Calculated properties

r2SCAN+SOC run on PrAgSn (P63mc) (remark: The undoped crystal's own electrons and holes change the coefficient by 10 μV/K or more up to 10²⁰ per cm³ at 300 K, up to 10²⁰ at 600 K and up to 10²⁰ at 900 K, and the second set's often at heavier doping and lower temperature too. Those values, of which some even have their sign reversed, hang on the overlap, and on giving electrons and holes the same relaxation time. r2SCAN can close a real gap. In the DFT code and without spin-orbit coupling, HSE06 gives these bands no gap) finished: Seebeck coefficient S of the undoped material at 300 K = -21 μV/K, Seebeck coefficient S of the undoped material at 600 K = -30 μV/K, Seebeck coefficient S of the undoped material at 900 K = -31 μV/K
r2SCAN+rVV10 run on GaGeTe (R-3m), at 300 K finished: κ_L = 14 W m-1 K-1, κ_lat without phonon-isotope scattering = 15 W m-1 K-1, lattice thermal conductivity of a polycrystal with 100 nm grains = 6.5 W m-1 K-1, thermal diffusivity of the lattice = 9.7 mm²/s, ρc_v = 1.42 MJ/(m³ K), heat-capacity-weighted phonon–phonon linewidth in per cent of frequency = 0.54
r2SCAN+U run on NiSeO4 (Cmcm) finished: square root of the a-axis mean-square displacement of O at 298 K = 0.089 Å, root mean square displacement (RMSD) of O along the crystallographic b axis at 298 K = 0.088 Å, rms displacement of O along c at 298 K = 0.087 Å
r2SCAN+SOC run on SnGe3S4 (Pm), electrons (remark: The undoped crystal's own electrons and holes change the coefficient by 10 μV/K or more up to 10¹⁸ per cm³ at 900 K, and the second set's often at heavier doping and lower temperature too. Those values hang on the gap, and on giving electrons and holes the same relaxation time. r2SCAN usually makes a gap too narrow. HSE06 gives these bands a gap of 1.45 eV) finished: S (900 K, doping 1e+18 cm⁻³) = -673 μV/K, S (900 K, doping 1e+19 cm⁻³) = -487 μV/K, S (900 K, doping 1e+20 cm⁻³) = -293 μV/K, S (900 K, doping 1e+21 cm⁻³) = -123 μV/K
r2SCAN meta-GGA run on cubic Cr4MnSe8Zn (F-43m), temperature: 600 K finished: frequency below which phonons contribute 50% of κ_L = 46 cm⁻¹, frequency below which phonons contribute 90% of κ_L = 96 cm⁻¹
r2SCAN+SOC run on monoclinic AgLaSnTe3 (P21/m), holes in the valence band (remark: The undoped crystal's own electrons and holes change the coefficient by 10 μV/K or more up to 10¹⁸ per cm³ at 900 K, and the second set's often at heavier doping and lower temperature too. Those values hang on the gap, and on giving electrons and holes the same relaxation time. r2SCAN usually makes a gap too narrow. HSE06 gives these bands a gap of 1.10 eV) finished: S (900 K, doping 1e+18 cm⁻³) = 506 μV/K, S (900 K, doping 1e+19 cm⁻³) = 364 μV/K, S (900 K, doping 1e+20 cm⁻³) = 187 μV/K, S (900 K, doping 1e+21 cm⁻³) = 77 μV/K
r2SCAN+U run on monoclinic MnO4Ta (C2/m), temperature: 300 K finished: lattice thermal conductivity along the a axis within a single 100 nm grain = 3.1 W m-1 K-1, κ_L along b in a single 100 nm grain = 6.5 W m-1 K-1, lattice thermal conductivity along the c axis within a single 100 nm grain = 4.4 W m-1 K-1
r2SCAN meta-GGA run on monoclinic AsFO4Zr (C2/m) finished: frequency ω of the strongest infrared-active mode = 735 cm⁻¹, integrated IR intensity (strongest peak) = 1202 km/mol, ΣI_IR = 6225 km/mol, frequency of the highest polar LO mode = 1046 cm⁻¹